Computed values

r2SCAN gives F-43m BAs with [S_As] = 1.1×10²¹ cm⁻³ (3.12% of As sites) (regularly spaced neutral dopants, constrained to the pristine r2SCAN cell) (remark: the same calculation in HSE06 missed its lab check) an optical effective mass change with SOC relative to the value without SOC (undoped host, rigid bands, equal electron count) of 0.0 %.
r2SCAN predicts that InN (space group P63mc) doped with 2.0×10²¹ cm⁻³ Sn (6.25% of the In sublattice) (regularly spaced neutral dopants, constrained to the pristine r2SCAN cell) (remark: the same calculation in HSE06 missed its lab check) has an optical effective mass change with SOC relative to the value without SOC (undoped host, rigid bands, equal electron count) of 0.0 %.
r2SCAN predicts that F-43m ZnSe with [As_Se] = 1.4×10²¹ cm⁻³ (6.25% of Se sites) (regularly spaced neutral dopants, constrained to the pristine r2SCAN cell) (remark: the same calculation in HSE06 missed its lab check) has a relative change in the optical effective mass due to spin-orbit coupling for the undoped host at the same hole density in the rigid-band approximation of 26 %.
r2SCAN gives Be-doped AlSb (F-43m, 2.7×10²⁰ cm⁻³, 1.56% of Al sites substituted) (periodic neutral dopants, pristine r2SCAN+rVV10 cell) (remark: the same calculation in HSE06 missed its lab check) a relative change in the optical effective mass due to spin-orbit coupling for the undoped host at the same hole density in the rigid-band approximation of 19 %.
r2SCAN gives Be-doped GaAlAs2 (P-4m2, 6.25% of Al sites substituted, 6.8×10²⁰ cm⁻³) (periodically doped ordered alloy, neutral impurities, r2SCAN cell parameters from before doping) (remark: the same calculation in HSE06 missed its lab check) a relative change in the optical effective mass due to spin-orbit coupling for the undoped host at the same hole density in the rigid-band approximation of 23 %.
r2SCAN predicts that AlN (space group P63mc) doped with 1.3×10²¹ cm⁻³ O (2.78% of the N sublattice) (regularly spaced neutral dopants, constrained to the pristine r2SCAN cell) (remark: the same calculation in HSE06 missed its lab check) has an optical effective mass change with SOC relative to the value without SOC (undoped host, rigid bands, equal electron count) of 0.0 %.
r2SCAN predicts that Be-doped AlSb (F-43m, 5.4×10²⁰ cm⁻³, 3.12% of Al sites substituted) (periodic neutral dopants, pristine r2SCAN+rVV10 cell) (remark: the same calculation in HSE06 missed its lab check) has a relative change in the optical effective mass due to spin-orbit coupling for the undoped host at the same hole density in the rigid-band approximation of 23 %.
r2SCAN on r2SCAN+rVV10 geometries predicts that 2H-MoSe2 (space group P63/mmc) with V replacing 4.17% of the Mo atoms (6.7×10²⁰ cm⁻³) (layered bulk crystal, periodically repeated neutral dopants, lattice parameters fixed at the undoped r2SCAN+rVV10 values) (remark: the same calculation in HSE06 missed its lab check) has a relative change in the optical effective mass due to spin-orbit coupling for the undoped host at the same hole density in the rigid-band approximation of 0.0 %.
r2SCAN on r2SCAN+rVV10 geometries gives γ-InSe:As (R3m) with 6.25% of Se replaced by As (1.1 × 10^21 cm^-3) (bulk layered crystal, periodic array of neutral dopants, site beside 3 In (in its layer's lower half, along z), at the undoped r2SCAN+rVV10 lattice, site symmetry 3m) (remark: the same calculation in HSE06 missed its lab check; another form is close in energy, and other methods may prefer it) a relative change in the optical effective mass due to spin-orbit coupling for the undoped host at the same hole density in the rigid-band approximation of 1 %.
r2SCAN gives F-43m GaP with [C_P] = 1.5×10²¹ cm⁻³ (6.25% of P sites) (regularly spaced neutral dopants, constrained to the pristine r2SCAN cell) (remark: the same calculation in HSE06 missed its lab check) a relative change in the optical effective mass due to spin-orbit coupling for the undoped host at the same hole density in the rigid-band approximation of 3 %.
r2SCAN predicts that F-43m BAs with [C_B] = 2.3×10²¹ cm⁻³ (6.25% of B sites) (regularly spaced neutral dopants, constrained to the pristine r2SCAN cell) (remark: the same calculation in HSE06 missed its lab check) has an optical effective mass change with SOC relative to the value without SOC (undoped host, rigid bands, equal electron count) of 0.0 %.
r2SCAN on r2SCAN+rVV10 geometries predicts that 2H-MoTe2 (P63/mmc) with Ta on 2% of the Mo sites (2.6×10²⁰ cm⁻³) (bulk layered crystal, periodic array of neutral dopants, at the undoped r2SCAN+rVV10 lattice) (remark: the same calculation in HSE06 missed its lab check) has a relative change in the optical effective mass due to spin-orbit coupling for the undoped host at the same hole density in the rigid-band approximation of -10 %.
r2SCAN gives F-43m GaSb with [Sn_Ga] = 1.1×10²¹ cm⁻³ (6.25% of Ga sites) (periodic neutral dopants, pristine r2SCAN+rVV10 cell) (remark: the same calculation in HSE06 missed its lab check) an optical effective mass change with SOC relative to the value without SOC (undoped host, rigid bands, equal electron count) of 2 %.
r2SCAN gives V-doped SiGe (F-43m, 3.7×10²⁰ cm⁻³, 1.56% of Si sites substituted) (periodically doped ordered alloy, neutral impurities, r2SCAN cell parameters from before doping) (remark: the same calculation in HSE06 missed its lab check) a relative change in the optical effective mass due to spin-orbit coupling for the undoped host at the same hole density in the rigid-band approximation of 14 %.
r2SCAN predicts that AlAs (F-43m) with Ge on 6.25% of the As sites (1.4×10²¹ cm⁻³) (periodic array of neutral dopants, at the undoped r2SCAN lattice) (remark: the same calculation in HSE06 missed its lab check) has a relative change in the optical effective mass due to spin-orbit coupling for the undoped host at the same hole density in the rigid-band approximation of 22 %.